Relaxed structures from a DFT study of Al on Hf's site in a stack of amorphous HfO2 and amorphous SiO2 between TiN(001) electrodes with 1.7 more O per nm²

They can include metastable forms and reference structures, such as a clean host or a free molecule. Learned potentials proposed many of the starting structures, and made any amorphous part.

A periodic cell (AlHf34N65O122Si24Ti65), relaxed in r2SCAN:
311
Lattice="10.79 0 0 0 10.79 0 -0.2897 2.055 31.5144" pbc="T T T"
N 6.421 0.282 0.05
N 3.969 1.934 0.049
N 5.572 4.407 0.025
N 0.6 7.713 0.011
N 8.893 9.397 0.036
N 2.282 10.21 0.032
N 8.094 2.73 0.104
Ti 3.522 4.003 0.144
N 9.735 5.268 0.074
Ti 1.038 5.684 0.14
Ti 5.152 6.48 0.146
N 7.225 6.871 0.072
Ti 2.685 8.131 0.143
N 4.721 8.539 0.064
Ti 4.342 10.62 0.076
Ti 5.999 2.322 0.164
Ti 6.457 0.252 2.146
N 8.513 0.676 2.099
Ti 10.581 1.09 2.069
N 1.849 1.506 2.075
Ti 3.9 1.902 2.129
N 6.018 2.329 2.127
Ti 8.149 2.74 2.122
N 10.165 3.167 2.09
Ti 1.408 3.531 2.131
N 3.514 3.992 2.123
N 7.67 4.815 2.108
Ti 9.705 5.24 2.122
N 1.014 5.655 2.112
Ti 3.093 6.065 2.129
N 5.181 6.486 2.126
Ti 7.286 6.91 2.127
N 9.322 7.32 2.098
Ti 0.552 7.751 2.137
N 2.671 8.15 2.113
N 6.847 8.974 2.091
Ti 8.912 9.398 2.112
N 0.187 9.815 2.071
Ti 2.241 10.261 2.122
N 4.351 10.635 2.112
Ti 5.634 4.416 2.164
Ti 4.786 8.574 2.152
N 10.579 1.094 4.231
N 3.926 1.92 4.248
Ti 6.017 2.325 4.224
N 8.092 2.745 4.247
N 1.436 3.578 4.235
Ti 3.508 3.997 4.223
N 5.598 4.408 4.245
N 9.741 5.239 4.237
Ti 1.031 5.665 4.207
Ti 5.171 6.485 4.226
N 7.261 6.896 4.249
N 0.611 7.737 4.23
Ti 2.684 8.14 4.229
N 4.775 8.559 4.243
Ti 6.859 8.978 4.231
N 8.92 9.389 4.226
Ti 0.195 9.809 4.235
N 2.27 10.227 4.23
Ti 4.353 10.641 4.226
N 6.437 11.043 4.239
Ti 8.509 0.681 4.295
Ti 1.857 1.506 4.273
Ti 10.154 3.16 4.287
Ti 7.68 4.816 4.276
N 3.1 6.072 4.259
Ti 9.331 7.31 4.28
N 6.012 2.326 6.34
Ti 1.418 3.593 6.345
N 3.508 4.003 6.338
Ti 5.592 4.422 6.325
Ti 9.749 5.242 6.341
N 5.187 6.484 6.341
Ti 0.62 7.737 6.331
Ti 4.793 8.544 6.329
Ti 8.932 9.376 6.339
Ti 2.273 10.22 6.334
N 4.36 10.634 6.349
Ti 6.452 11.019 6.329
N 8.512 0.667 6.371
Ti 10.587 1.074 6.375
N 1.853 1.51 6.364
Ti 3.926 1.942 6.399
Ti 8.079 2.751 6.38
N 10.152 3.159 6.398
N 7.671 4.818 6.377
N 1.027 5.665 6.367
Ti 3.118 6.069 6.411
Ti 7.252 6.896 6.391
N 9.34 7.308 6.394
N 2.701 8.149 6.355
N 6.861 8.969 6.398
N 0.21 9.803 6.378
Ti 4.39 10.566 8.345
Ti 8.498 0.618 8.431
Ti 1.818 1.514 8.416
Ti 5.994 2.327 8.42
N 1.411 3.613 8.447
Ti 3.486 4.021 8.402
N 5.571 4.41 8.369
N 9.755 5.225 8.429
Ti 5.194 6.5 8.423
N 0.631 7.737 8.446
N 4.806 8.581 8.414
N 8.961 9.375 8.419
N 2.316 10.233 8.439
N 6.421 11.026 8.445
N 3.912 1.908 8.517
Ti 10.173 3.211 8.456
Ti 7.661 4.768 8.464
Ti 0.983 5.693 8.482
N 7.273 6.889 8.549
Ti 9.398 7.306 8.491
Ti 2.701 8.191 8.457
Ti 0.243 9.748 8.475
N 10.596 1.068 8.566
N 8.077 2.728 8.595
N 3.116 6.083 8.583
Ti 6.875 9.035 8.57
O 5.901 2.42 10.41
O 8.574 11.43 10.441
O 7.608 4.751 10.477
O 5.218 6.478 10.523
O 2.845 8.105 10.488
O 0.542 9.868 10.523
O 1.737 1.876 10.593
O 3.2 4.007 10.595
O 1.07 5.78 10.616
O 9.287 7.081 10.577
O 7.183 8.894 10.577
Hf 3.888 2.032 10.665
O 10.153 3.008 10.689
Hf 7.221 6.782 10.747
Hf 3.281 6.14 10.768
Hf 7.824 2.723 10.926
Hf 10.675 0.95 11.061
O 3.901 10.799 11.308
Hf 1.093 3.89 11.448
Hf 2.204 9.643 11.658
Hf 7.941 10.167 12.029
Hf 10.467 6.99 12.143
O 6.855 1.137 12.459
O 9.415 1.044 12.636
O 4.269 2.213 12.639
O 1.194 11.133 12.643
O 10.58 4.99 12.717
O 2.64 5.428 12.71
O 1.406 7.995 12.664
O 9.447 8.873 12.711
O 8.007 3.515 12.794
O 7.234 6.715 12.841
O 6.15 9.531 12.921
O 5.153 4.624 12.992
Hf 4.943 11.179 13.239
O 1.644 2.97 13.291
O 4.234 7.652 13.623
Hf 3.544 3.758 13.775
Hf 6.86 4.866 13.773
Hf 8.128 1.799 14.049
Hf 2.482 6.975 14.071
O 3.235 10.283 14.094
O 10.1 6.927 14.237
Hf 6.132 7.943 14.172
O 8.218 10.44 14.43
Hf 1.76 1.06 14.481
Hf 10.411 4.82 14.74
Hf 9.739 9.013 14.749
O 9.78 2.878 14.802
O 3.565 1.989 14.959
O 5.896 11.596 14.976
O 6.703 3.238 15.051
O 1.531 5.506 15.192
O 6.028 6.182 15.18
O 0.069 10.774 15.156
O 1.63 8.394 15.366
O 7.906 8.225 15.539
O 8.411 5.072 15.595
O 4.192 4.224 15.682
O 5.398 9.133 15.719
O 8.091 1.605 16.147
Hf 3.422 9.264 16.101
O 1.18 2.175 16.246
Hf 5.122 2.3 16.238
O 3.402 7.002 16.24
Hf 7.058 10.368 16.264
Al 7.98 3.479 16.532
Hf 10.114 1.297 16.621
O 10.187 8.091 16.721
O 2.838 10.979 16.721
O 10.471 5.591 16.837
Hf 4.944 5.702 16.779
Hf 1.231 6.917 16.855
Hf 8.551 6.733 16.979
O 8.947 10.372 17.223
O 6.336 3.826 17.424
O 9.533 3.093 17.469
O 6.056 11.684 17.568
O 6.574 6.79 17.672
Hf 2.161 1.711 17.991
O 4.042 2.616 18.042
O 6.776 9.341 18.128
O 1.374 8.539 18.205
O 0.404 11.208 18.158
O 3.966 9.06 18.345
O 8.547 5.168 18.426
Hf 10.201 9.362 18.447
Hf 10.573 4.405 18.58
O 1.464 5.799 18.608
O 4.278 6.262 18.603
O 1.186 3.115 19.003
O 9.02 7.626 19.016
Hf 5.546 7.95 18.996
Hf 5.935 3.052 19.264
O 7.573 2.047 19.364
Hf 7 10.946 19.354
Hf 2.448 9.256 19.706
O 2.698 11.393 19.819
O 8.929 10.318 20.023
Hf 2.842 5.769 20.059
O 5.284 12.038 20.124
Hf 8.292 6.1 20.178
O 0.43 9.392 20.427
O 4.462 4.532 20.54
O 6.95 4.352 20.564
O 10.03 4.878 20.59
O 6.162 6.691 20.569
O 3.109 7.646 20.597
O 6.169 9.375 20.588
Si 3.879 11.762 20.872
Si 5.755 5.24 21.239
Si 9.971 10.061 21.258
O 1.624 5.208 21.543
O 4.039 10.3 21.614
O 3.689 2.183 21.923
Si 0.196 4.606 21.953
Si 5.58 9.824 22.023
O 10.47 11.383 21.999
O 8.258 6.33 22.122
O 0.321 3.036 22.319
O 9.296 9.055 22.33
O 6.444 11.12 22.501
O 5.638 5.181 22.836
Si 0.381 1.608 23.034
O 5.564 8.735 23.2
O 10.275 5.245 23.262
O 1.915 11.926 23.317
Si 3.308 1.918 23.508
O 6.511 2.801 23.481
Si 8.831 5.935 23.558
O 0.62 8.441 23.686
Si 9.796 8.648 23.83
Si 6.17 12.049 23.828
Si 6.331 4.322 24.044
O 3.157 9.208 24.051
O 4.565 11.878 24.124
O 7.779 4.976 24.35
O 9.07 7.318 24.367
O 3.119 3.208 24.459
Si 4.583 8.562 24.475
O 10.475 12.264 24.487
O 4.298 7.005 24.804
Si 1.74 8.901 24.764
O 9.533 9.849 24.869
O 7.052 11.495 25.025
O 5.348 4.27 25.334
O 1.236 10.253 25.469
Si -0.228 10.955 25.467
Si 3.809 3.928 25.76
O 1.964 7.703 25.837
O 5.137 9.187 25.865
O 2.935 5.247 26.094
Si 3.284 6.796 26.078
Si 7.159 11.589 26.649
O 7.885 2.21 26.949
O 10.252 11.354 26.967
O 3.758 3.125 27.148
O 7.869 10.213 27.129
O 5.634 11.736 27.187
O 4.034 7.36 27.411
Si 4.938 8.72 27.435
O 8.23 4.812 27.589
O 8.695 7.505 27.607
O 1.714 12.436 27.646
O 10.198 3.018 27.827
Si 8.596 3.266 27.965
Si 0.135 12.373 28.037
O 6.342 8.47 28.149
Si 7.928 8.891 28.096
O 4.187 9.89 28.293
Si 2.846 2.548 28.369
Si 8.56 6.127 28.52
Si 5.019 11.276 28.611
O 3.95 12.395 29.208
O 2.113 3.52 29.406
O 9.828 5.646 29.433
O 8.112 2.908 29.464
O 8.694 9.299 29.457
O -0.064 11.811 29.512
O 7.37 6.502 29.559
O 6.259 11.058 29.581
Ti 8.185 2.764 31.281
Ti 1.645 3.573 31.273
Ti 9.926 5.268 31.253
Ti 8.986 9.348 31.265
Ti 7.328 6.841 31.367
Ti 6.541 11.055 31.437
Ti -0.095 11.835 31.351
N 10.305 3.186 31.508
N 1.169 5.637 31.5
N 2.807 8.126 31.494

A periodic cell (AlHf34N65O122Si24Ti65), relaxed in r2SCAN:
311
Lattice="10.79 0 0 0 10.79 0 -0.2897 2.055 31.5144" pbc="T T T"
N 6.403 0.29 0.046
N 5.555 4.415 0.023
N 0.584 7.72 0.009
N 8.88 9.405 0.036
N 2.263 10.219 0.036
N 3.951 1.942 0.05
N 8.077 2.736 0.106
Ti 3.506 4.012 0.144
N 9.72 5.274 0.073
Ti 1.022 5.692 0.139
Ti 5.137 6.488 0.145
N 7.206 6.876 0.073
Ti 2.667 8.139 0.145
N 4.704 8.547 0.064
Ti 4.329 10.626 0.076
Ti 5.981 2.327 0.166
Ti 6.437 0.261 2.146
N 8.497 0.685 2.099
Ti 10.569 1.097 2.075
N 1.832 1.514 2.082
Ti 3.881 1.906 2.133
N 6 2.338 2.127
Ti 8.133 2.749 2.123
N 10.15 3.175 2.088
Ti 1.394 3.539 2.13
N 3.498 4.001 2.123
N 7.653 4.824 2.106
Ti 9.691 5.247 2.121
N 0.998 5.664 2.111
Ti 3.074 6.076 2.129
N 5.164 6.496 2.124
Ti 7.27 6.92 2.127
N 9.306 7.33 2.095
Ti 0.538 7.767 2.137
N 2.654 8.161 2.119
N 6.831 8.984 2.091
Ti 8.896 9.409 2.109
N 0.173 9.824 2.074
Ti 2.225 10.271 2.116
N 4.332 10.644 2.119
Ti 5.616 4.424 2.162
Ti 4.764 8.586 2.153
N 10.562 1.106 4.233
Ti 5.999 2.336 4.223
N 8.074 2.758 4.244
N 1.419 3.588 4.234
Ti 3.491 4.007 4.227
N 5.582 4.42 4.243
N 9.723 5.251 4.234
Ti 1.015 5.676 4.21
Ti 5.154 6.498 4.228
N 7.244 6.909 4.245
N 0.594 7.75 4.231
Ti 2.666 8.158 4.234
N 4.758 8.572 4.244
Ti 6.841 8.994 4.224
N 8.902 9.402 4.222
Ti 0.18 9.825 4.249
Ti 4.332 10.651 4.245
N 6.419 11.055 4.241
Ti 8.49 0.692 4.293
Ti 1.842 1.514 4.291
N 3.909 1.93 4.253
Ti 10.139 3.17 4.28
Ti 7.662 4.827 4.271
N 3.084 6.084 4.253
Ti 9.314 7.324 4.276
N 2.253 10.24 4.252
N 5.994 2.341 6.344
Ti 1.398 3.601 6.347
N 3.492 4.016 6.333
Ti 5.582 4.431 6.321
Ti 9.725 5.257 6.333
N 5.171 6.499 6.334
Ti 0.598 7.753 6.327
Ti 4.782 8.566 6.33
Ti 8.911 9.395 6.334
Ti 6.425 11.036 6.334
N 8.491 0.686 6.372
Ti 10.569 1.094 6.372
N 1.836 1.522 6.382
Ti 3.908 1.95 6.403
Ti 8.062 2.769 6.372
N 10.133 3.176 6.396
N 7.654 4.834 6.378
N 1.009 5.678 6.359
Ti 3.102 6.087 6.396
Ti 7.236 6.911 6.379
N 9.321 7.325 6.385
N 2.684 8.164 6.351
N 6.843 8.986 6.394
N 0.188 9.821 6.38
Ti 2.256 10.233 6.389
N 4.34 10.647 6.361
Ti 8.467 0.654 8.438
Ti 1.786 1.556 8.443
Ti 5.992 2.355 8.429
N 1.39 3.628 8.449
Ti 3.476 4.041 8.387
N 5.56 4.425 8.368
N 9.734 5.245 8.421
Ti 5.193 6.516 8.405
N 0.609 7.755 8.438
Ti 2.689 8.173 8.437
N 4.803 8.593 8.4
N 8.924 9.396 8.414
Ti 4.395 10.581 8.36
N 10.564 1.104 8.543
N 3.902 1.93 8.524
Ti 10.142 3.228 8.457
Ti 7.646 4.782 8.477
Ti 0.965 5.704 8.466
N 7.255 6.91 8.546
Ti 9.369 7.319 8.476
Ti 0.175 9.77 8.47
N 6.405 11.046 8.451
N 8.062 2.753 8.59
N 3.105 6.092 8.559
Ti 6.872 9.054 8.59
N 2.305 10.239 8.651
O 5.913 2.446 10.425
O 2.935 8.091 10.437
O 8.516 0.69 10.454
O 7.603 4.767 10.497
O 5.221 6.478 10.494
O 9.246 7.132 10.537
O 0.272 9.913 10.48
O 1.725 1.876 10.592
O 3.18 4.031 10.555
O 1.053 5.822 10.565
O 7.136 8.933 10.607
Hf 3.908 2.081 10.678
O 10.132 3.042 10.684
Hf 3.302 6.127 10.759
Hf 7.209 6.803 10.769
Hf 7.832 2.738 11.009
Hf 10.61 1.008 11.122
Hf 2.177 9.781 11.17
O 3.947 10.871 11.318
Hf 1.09 3.947 11.438
Hf 10.506 7.084 12.041
Hf 7.889 10.227 12.07
O 1.422 8.179 12.395
O 6.826 1.21 12.539
O 4.207 2.327 12.642
O 10.54 5.052 12.648
O 2.556 5.468 12.633
O 1.275 11.096 12.563
O 9.357 1.135 12.656
O 9.349 8.897 12.731
O 7.148 6.739 12.829
O 8.047 3.546 12.863
O 6.144 9.598 13.046
O 5.061 4.792 13.085
O 1.588 3.046 13.325
Hf 4.892 11.302 13.329
O 4.13 7.632 13.705
Hf 6.863 4.866 13.83
Hf 3.512 3.875 13.873
Hf 2.264 7.127 13.902
O 10.531 7.101 14.125
Hf 6.027 7.909 14.14
Hf 8.021 1.89 14.215
O 3.307 10.325 14.273
Hf 1.801 1.038 14.387
Hf 10.49 4.676 14.647
O 8.332 10.587 14.553
Hf 9.808 9.011 14.742
O 3.648 1.966 14.911
O 9.881 2.755 14.877
O 6.479 3.202 14.914
O 5.991 11.548 15.033
O 1.64 5.506 15.086
O 0.222 10.691 15.104
O 8.601 5.317 15.152
O 6.127 6.191 15.294
O 1.714 8.393 15.407
O 7.956 8.212 15.48
O 4.141 4.19 15.822
O 5.446 9.025 15.803
O 1.266 2.074 16.239
Hf 3.474 9.222 16.187
Hf 5.174 2.252 16.266
Hf 7.09 10.24 16.263
O 8.089 1.791 16.391
O 3.44 6.987 16.442
Hf 10.147 1.221 16.515
O 10.202 7.932 16.66
O 10.546 5.379 16.765
Hf 4.951 5.68 16.824
Hf 8.547 6.574 16.77
Hf 1.288 6.82 16.778
O 3.108 10.958 16.939
O 9.053 10.275 17.085
O 6.268 3.71 17.544
O 6.048 11.5 17.575
Al 8.074 3.048 17.766
O 6.714 6.659 17.779
O 9.861 2.694 17.915
Hf 2.128 1.583 18.015
O 4.038 2.548 18.117
O 1.419 8.5 18.12
O 0.47 11.076 18.096
O 6.929 9.254 18.185
O 8.568 4.789 18.286
Hf 10.223 9.228 18.373
O 4.062 8.953 18.454
Hf -0.006 4.326 18.586
O 1.509 5.838 18.578
O 4.4 6.137 18.714
O 9.137 7.371 18.945
Hf 5.657 7.877 19.046
O 1.524 3.223 19.066
O 7.472 2.122 19.205
Hf 5.594 3.052 19.343
Hf 6.981 10.918 19.329
Hf 2.448 9.15 19.679
O 8.948 10.303 19.939
O 2.683 11.284 19.888
Hf 8.306 5.9 20.047
Hf 2.841 5.681 20.051
O 5.285 11.963 20.162
O 0.401 9.273 20.355
O 6.915 4.292 20.537
O 10.08 4.758 20.524
O 4.469 4.451 20.623
O 6.181 6.661 20.639
O 3.02 7.545 20.623
O 6.227 9.347 20.607
Si 3.874 11.649 20.919
Si 9.981 10.006 21.18
Si 5.784 5.21 21.276
O 1.645 5.128 21.548
O 4.088 10.213 21.668
O 3.708 2.106 21.934
Si 0.219 4.521 21.925
O 10.56 11.3 21.92
O 8.325 6.21 21.984
Si 5.639 9.773 22.05
O 0.328 2.952 22.287
O 9.275 9.052 22.282
O 6.485 11.083 22.521
O 5.649 5.15 22.866
Si 0.403 1.524 22.998
O 10.29 5.171 23.219
O 5.612 8.692 23.235
O 1.935 11.882 23.343
Si 3.33 1.871 23.525
O 6.514 2.762 23.485
Si 8.847 5.875 23.461
O 0.613 8.413 23.635
Si 9.785 8.615 23.77
Si 6.187 12.01 23.843
O 3.161 9.154 24.036
Si 6.352 4.281 24.057
O 4.585 11.827 24.14
O 7.809 4.936 24.296
O 9.053 7.269 24.252
O 10.448 12.171 24.424
O 3.159 3.174 24.459
Si 4.592 8.53 24.482
Si 1.732 8.848 24.728
O 4.319 6.974 24.819
O 9.518 9.772 24.859
O 7.07 11.472 25.043
O 5.382 4.233 25.357
Si 10.545 10.891 25.441
O 1.221 10.189 25.451
Si 3.835 3.896 25.767
O 1.947 7.639 25.792
O 5.116 9.177 25.873
O 2.956 5.211 26.094
Si 3.281 6.766 26.073
Si 7.153 11.574 26.666
O 10.249 11.338 26.932
O 7.867 2.2 26.963
O 7.866 10.201 27.146
O 3.764 3.095 27.154
O 5.622 11.714 27.19
O 4.001 7.354 27.413
Si 4.916 8.708 27.441
O 8.222 4.804 27.588
O 8.68 7.494 27.606
O 1.705 12.422 27.638
O 10.187 2.999 27.811
Si 8.588 3.258 27.968
Si 0.122 12.352 28.016
Si 7.911 8.875 28.105
O 6.324 8.457 28.15
O 4.171 9.877 28.306
Si 2.834 2.531 28.369
Si 8.548 6.118 28.521
Si 5.006 11.263 28.618
O 3.933 12.38 29.215
O 2.102 3.511 29.4
O 9.816 5.642 29.435
O 8.108 2.911 29.469
O 8.678 9.284 29.464
O -0.082 11.798 29.495
O 7.357 6.496 29.559
O 6.249 11.054 29.583
Ti 8.17 2.772 31.286
Ti 1.63 3.578 31.265
Ti 9.913 5.272 31.258
Ti 8.971 9.351 31.271
Ti -0.113 11.843 31.338
Ti 7.31 6.845 31.367
Ti 6.524 11.064 31.442
N 10.293 3.189 31.505
N 1.154 5.642 31.501
N 2.791 8.133 31.496

A periodic cell (AlHf34N65O122Si24Ti65), relaxed in r2SCAN:
311
Lattice="10.79 0 0 0 10.79 0 -0.2897 2.055 31.5144" pbc="T T T"
N 6.397 0.294 0.046
N 3.945 1.945 0.05
N 5.55 4.419 0.023
N 0.579 7.724 0.008
N 8.875 9.409 0.036
N 2.257 10.223 0.036
N 8.071 2.74 0.106
Ti 3.5 4.016 0.143
N 9.715 5.277 0.073
Ti 1.017 5.696 0.138
Ti 5.131 6.492 0.144
N 7.2 6.88 0.073
Ti 2.661 8.143 0.144
N 4.698 8.552 0.063
Ti 4.324 10.63 0.076
Ti 5.976 2.331 0.165
Ti 6.431 0.265 2.145
N 8.491 0.689 2.099
Ti 10.564 1.1 2.075
N 1.827 1.518 2.082
Ti 3.875 1.909 2.133
N 5.994 2.342 2.127
Ti 8.127 2.753 2.122
N 10.144 3.179 2.087
Ti 1.388 3.542 2.129
N 3.492 4.005 2.122
N 7.647 4.828 2.106
Ti 9.684 5.252 2.121
N 0.992 5.668 2.11
Ti 3.068 6.08 2.128
N 5.158 6.5 2.123
Ti 7.264 6.924 2.127
N 9.3 7.334 2.094
Ti 0.532 7.772 2.137
N 2.648 8.166 2.118
N 6.825 8.988 2.09
Ti 8.891 9.414 2.109
N 0.167 9.829 2.073
Ti 2.22 10.275 2.115
N 4.326 10.648 2.119
Ti 5.61 4.428 2.161
Ti 4.758 8.59 2.152
N 10.556 1.11 4.233
Ti 5.992 2.339 4.222
N 8.068 2.762 4.244
N 1.413 3.592 4.232
Ti 3.485 4.011 4.226
N 5.575 4.424 4.242
N 9.717 5.255 4.233
Ti 1.009 5.681 4.209
Ti 5.148 6.502 4.227
N 7.238 6.913 4.244
N 0.587 7.755 4.229
Ti 2.659 8.162 4.234
N 4.752 8.577 4.244
Ti 6.835 8.998 4.222
N 8.895 9.407 4.222
Ti 0.173 9.83 4.25
Ti 4.326 10.655 4.245
N 6.412 11.059 4.242
Ti 8.483 0.696 4.293
Ti 1.836 1.518 4.292
N 3.902 1.934 4.253
Ti 10.133 3.174 4.28
Ti 7.656 4.831 4.271
N 3.077 6.088 4.251
Ti 9.308 7.329 4.274
N 2.246 10.245 4.253
N 5.987 2.345 6.345
Ti 1.391 3.605 6.345
N 3.485 4.02 6.331
Ti 5.577 4.435 6.319
Ti 9.716 5.261 6.331
N 5.165 6.503 6.332
Ti 0.591 7.758 6.326
N 2.677 8.169 6.349
Ti 4.776 8.571 6.33
Ti 8.904 9.399 6.334
Ti 6.417 11.04 6.335
N 8.484 0.69 6.373
Ti 10.562 1.099 6.371
N 1.829 1.526 6.383
Ti 3.902 1.954 6.403
Ti 8.055 2.773 6.372
N 10.125 3.18 6.395
N 7.647 4.838 6.377
N 1.002 5.683 6.356
Ti 3.096 6.092 6.393
Ti 7.229 6.915 6.378
N 9.314 7.329 6.384
N 6.837 8.991 6.394
N 0.181 9.825 6.38
Ti 2.249 10.238 6.392
N 4.333 10.651 6.362
Ti 8.459 0.659 8.44
Ti 1.78 1.565 8.444
Ti 5.982 2.36 8.429
N 1.383 3.633 8.446
Ti 3.47 4.045 8.384
N 5.554 4.429 8.366
N 9.727 5.249 8.418
Ti 5.19 6.52 8.403
N 0.602 7.76 8.435
Ti 2.684 8.176 8.432
N 4.798 8.597 8.397
N 8.917 9.4 8.413
Ti 4.391 10.587 8.363
N 10.558 1.11 8.543
N 3.894 1.935 8.525
Ti 10.135 3.232 8.456
Ti 7.64 4.785 8.476
Ti 0.956 5.707 8.461
N 3.098 6.098 8.549
N 7.249 6.913 8.545
Ti 9.361 7.323 8.478
Ti 0.164 9.774 8.471
N 6.399 11.051 8.454
N 8.054 2.756 8.59
Ti 6.867 9.057 8.597
N 2.298 10.243 8.663
O 5.903 2.456 10.431
O 2.941 8.099 10.428
O 8.508 0.695 10.456
O 3.173 4.038 10.546
O 7.597 4.769 10.496
O 5.215 6.476 10.495
O 9.239 7.134 10.533
O 0.254 9.918 10.478
O 1.717 1.891 10.591
O 1.045 5.826 10.554
O 7.133 8.934 10.608
Hf 3.902 2.094 10.683
O 10.124 3.048 10.684
Hf 3.292 6.133 10.741
Hf 7.203 6.803 10.77
Hf 7.825 2.74 11.006
Hf 10.605 1.014 11.12
Hf 2.178 9.797 11.134
O 3.952 10.877 11.301
Hf 1.081 3.96 11.433
Hf 10.502 7.102 12.039
Hf 7.889 10.225 12.081
O 1.425 8.194 12.368
O 6.816 1.209 12.539
O 1.287 11.108 12.547
O 10.536 5.066 12.644
O 2.563 5.482 12.616
O 9.355 1.122 12.658
O 4.146 2.321 12.659
O 9.342 8.88 12.739
O 7.14 6.727 12.829
O 8.046 3.533 12.862
O 6.134 9.588 13.043
O 5.058 4.77 13.13
Hf 4.893 11.301 13.322
O 1.54 3.083 13.354
Hf 6.875 4.855 13.839
O 4.133 7.635 13.761
Hf 3.483 3.899 13.91
Hf 2.253 7.142 13.879
O 10.583 7.119 14.122
Hf 8.022 1.875 14.219
Hf 6.043 7.905 14.152
O 3.315 10.332 14.273
Hf 1.806 1.033 14.378
O 8.313 10.568 14.529
Hf 10.538 4.625 14.633
Hf 9.81 9.003 14.758
O 3.633 1.986 14.938
O 9.875 2.727 14.885
O 6.512 3.198 14.942
O 5.982 11.548 15.035
O 8.642 5.301 15.123
O 1.693 5.487 15.061
O 0.235 10.682 15.083
O 6.17 6.184 15.318
O 1.742 8.378 15.42
O 7.967 8.19 15.474
O 4.159 4.195 15.845
O 5.472 9.024 15.815
O 1.269 2.062 16.24
Hf 3.497 9.204 16.186
Hf 5.174 2.253 16.272
Hf 7.103 10.25 16.272
O 8.096 1.734 16.406
Hf 10.164 1.195 16.518
O 3.465 6.981 16.482
O 10.591 5.328 16.738
Hf 8.557 6.542 16.741
O 10.219 7.879 16.654
Hf 4.977 5.681 16.843
Hf 1.317 6.789 16.771
O 3.118 10.933 16.948
O 9.102 10.21 17.016
O 6.281 3.699 17.553
O 6.049 11.497 17.586
Al 8.082 3.025 17.77
O 6.745 6.653 17.8
O 9.862 2.669 17.915
Hf 2.137 1.562 18.015
O 4.042 2.543 18.124
O 1.421 8.469 18.123
O 0.479 11.054 18.092
O 6.957 9.261 18.192
O 8.588 4.777 18.268
Hf 10.229 9.188 18.365
O 4.079 8.942 18.463
Hf 0.008 4.3 18.576
O 1.53 5.809 18.574
O 4.429 6.129 18.736
O 9.159 7.366 18.953
O 1.52 3.188 19.072
Hf 5.681 7.878 19.054
O 7.476 2.118 19.218
Hf 5.595 3.051 19.35
Hf 6.979 10.921 19.345
Hf 2.451 9.141 19.671
O 8.955 10.303 19.923
O 2.688 11.272 19.891
Hf 8.319 5.89 20.033
Hf 2.853 5.681 20.058
O 5.285 11.964 20.172
O 0.405 9.265 20.349
O 6.919 4.297 20.529
O 10.089 4.747 20.514
O 4.475 4.447 20.637
O 3.014 7.543 20.63
O 6.233 9.347 20.615
O 6.188 6.669 20.652
Si 3.872 11.644 20.925
Si 9.986 10.007 21.167
Si 5.793 5.214 21.278
O 1.652 5.119 21.545
O 4.093 10.213 21.678
O 3.7 2.103 21.936
Si 0.225 4.513 21.919
O 10.566 11.301 21.906
O 8.336 6.199 21.972
Si 5.643 9.773 22.058
O 0.337 2.947 22.285
O 9.277 9.058 22.273
O 6.491 11.083 22.526
O 5.66 5.153 22.868
Si 0.405 1.518 22.994
O 10.297 5.165 23.213
O 5.615 8.693 23.243
O 1.935 11.876 23.352
Si 3.328 1.869 23.529
O 6.518 2.763 23.485
Si 8.854 5.871 23.451
O 0.614 8.418 23.63
Si 9.786 8.616 23.76
Si 6.19 12.012 23.845
O 3.162 9.157 24.043
Si 6.359 4.281 24.059
O 4.587 11.83 24.142
O 9.057 7.267 24.238
O 7.818 4.933 24.293
O 10.442 12.163 24.416
O 3.159 3.174 24.461
Si 4.592 8.532 24.488
Si 1.73 8.848 24.729
O 4.319 6.975 24.824
O 9.513 9.767 24.857
O 7.07 11.474 25.047
O 5.385 4.232 25.357
Si 10.539 10.887 25.439
O 1.214 10.185 25.456
Si 3.838 3.897 25.767
O 1.943 7.636 25.789
O 5.115 9.178 25.879
O 2.958 5.211 26.096
Si 3.279 6.766 26.075
Si 7.149 11.576 26.67
O 10.243 11.343 26.928
O 7.861 2.203 26.967
O 7.861 10.203 27.149
O 3.764 3.095 27.154
O 5.616 11.715 27.191
O 3.995 7.357 27.416
Si 4.911 8.71 27.446
O 8.217 4.807 27.589
O 8.675 7.497 27.607
O 1.7 12.426 27.637
O 10.182 3.003 27.811
Si 8.583 3.262 27.97
Si 0.117 12.355 28.012
Si 7.906 8.878 28.107
O 6.319 8.46 28.156
O 4.166 9.879 28.31
Si 2.83 2.534 28.368
Si 8.543 6.121 28.522
Si 5.001 11.265 28.619
O 3.928 12.382 29.215
O 2.098 3.514 29.398
O 9.811 5.645 29.436
O 8.105 2.915 29.471
O 8.674 9.288 29.466
O -0.087 11.801 29.492
O 7.352 6.498 29.56
O 6.245 11.059 29.584
Ti 8.165 2.775 31.287
Ti 1.625 3.581 31.263
Ti 9.907 5.275 31.259
Ti 8.967 9.355 31.273
Ti -0.119 11.848 31.335
Ti 7.305 6.849 31.367
Ti 6.519 11.067 31.442
N 10.288 3.193 31.506
N 1.148 5.646 31.501
N 2.785 8.137 31.495
